Simulation summary

r2SCAN+rVV10 gives orthorhombic AgPtSe4 (Imma) a 400–700 nm absorption cross section per volume of a sphere in water in the small-particle limit of 13 μm²/μm³ and a 700–1350 nm absorption cross section per volume of a sphere in water in the small-particle limit of 3.2 μm²/μm³.

r²SCAN predicts that hexagonal Nb2PdAl3 (P63/mmc) has a 400–700 nm absorption cross section per volume of a sphere in water in the small-particle limit of 14 μm²/μm³ and a 700–1350 nm absorption cross section per volume of a sphere in water in the small-particle limit of 4.6 μm²/μm³.